Simulation summary

Within r2SCAN on r2SCAN+rVV10 geometries, the reaction Si-O + H2 → Si-H + H-O of one molecule with one Si-O bond in SiO2 in a low-density amorphous state (a single typical 1.61 Å bond between the attacked Si (bound to 4 O) and the leaving O (bound to 2 Si, bond angle 146°)) (remark: not checked against measurements; the glass is a bond-switching model) is found to have an energy of the molecular precursor state relative to the gas-phase molecule plus the empty glass of 0.00 eV.